Q: What does DFT (LDA) give for scheelite-type ZrGeO4?
A: The average electron effective mass is 0.90 m0.